La3Mg3PdIn2 (P-62m)
functional: r2SCAN meta-GGA
reflectance (450 nm): 54 %
reflectance (550 nm): 58 %
reflectance (633 nm): 59 %
reflectance (650 nm): 57 %

ordered Hf0.5Zr0.5N (P6_3/mmc)
functional: r2SCAN meta-GGA
quadrupole coupling size (Zr): 8.00 MHz
highest NQR line (Zr): 2.40 MHz
field gradient Vzz (N): -0.55 ×10²¹ V/m²
field gradient's asymmetry (N): 0.00
quadrupole coupling size (N): 0.270 MHz
highest NQR line (N): 0.202 MHz

K2Pb2US6 (C2/m)
functional: r²SCAN+rVV10
mean Bader basin volume (K): 21.8 Å³
mean Bader basin volume (Pb): 24.9 Å³
mean Bader basin volume (U): 17.5 Å³
mean Bader basin volume (S): 33.1 Å³

Zr2TiIn3 (Cmmm)
functional: r2SCAN meta-GGA
net magnetic moment: 0.00 μB/atom

MnTiO4 (I-4m2)
functional: r²SCAN+U
electron density of states mass: 0.32 m_e
effective density of conduction states at 300 K: 4.5e+18 per cm³
distance to the next conduction band of its spin: 1.12 eV
distance to the conduction bottom of the other spin: 1.74 eV
hole mass: 2.5 m_e
hole density of states mass: 2.8 m_e

La2Ir3Al9 (Cmcm)
functional: r2SCAN meta-GGA
reflectance (450 nm): 51 %
reflectance (550 nm): 52 %
reflectance (633 nm): 47 %
reflectance (650 nm): 46 %

Ce5Si3 (P6_3/mcm)
functional: r2SCAN meta-GGA
field gradient Vzz (Si): 1.07 ×10²¹ V/m²
field gradient's asymmetry (Si): 0.53

Co2Ti3W(PO4)6 (R3)
functional: r²SCAN+U
formation energy: -2.53 eV/atom